DFT results

r²SCAN on HSE06 geometries predicts that a pair made of the C interstitial and the O interstitial in diamond cubic Si (charge +1, spin 1/2, about Cs symmetry, nucleus: Si with 1 C at 1.81 Å and 3 Si at 2.34 to 2.39 Å, 1.81 Å from the atom with the most spin) (remark: sensitive to the k-mesh) has a N↑ − N↓ in the atom's Voronoi cell of 0.014 electrons.